First-principles data

Formula & Space group & System & Functional & Result \\
\hline
GaIn$_2$Sb$_3$ & Cc & biaxial ε$_∥$ = +1%, (010) plane & DFT (PBE) & strain energy E$_s$ 1.541 meV atom⁻¹; average of the two in-plane principal stresses (tension taken as positive) 0.757 GPa \\
perovskite MgGeO3 & Pnma & -3% uniaxial strain along [001] & DFT (PBEsol) & strain energy E$_s$ 8.102 meV atom⁻¹; stress along the uniaxial loading direction (positive for tension) -9.025 GPa \\